Computed values

Within DFT-r2SCAN, Mg1 Nd2 O6 Sn1 (P2_1/c, #14) is found to have a formation energy of -3.04 eV/atom. Within DFT-r2SCAN, NaCoMnGeO6 (P312) is found to have a density of 4.32 g/cm³, an energy above competing phases of 12 meV/atom and a cohesive energy of 4.79 eV/atom. Within r2SCAN+U, Na1 O6 V1 W1 Y1 (P2_1, #4) is found to have a formation energy of -2.75 eV/atom. Within DFT-HSE06, Cr1 Cu3 S3 (R-3, #148) is found to have a calculated band gap of 1.12 eV. Within DFT-r2SCAN, Al2 Li1 Ni1 (Fm-3m, #225) is found to have a resistivity at 300 K of 4.9 μΩ cm. Within DFT-r2SCAN, CuAu-ordered copper indium telluride is found to have a formation energy of -0.36 eV/atom. When CuInTe2 (I-42d) is measured, the formation enthalpy is -107.1 kJ/mol. B2 YRh (Pm-3m) was studied in DFT-PBEsol, where its resistivity at 300 K equals 7.1 μΩ cm. B6 Mg1 Nb2 (P6/mmm, #191) was studied in DFT-r2SCAN, where its volume equals 9.2 Å³/atom.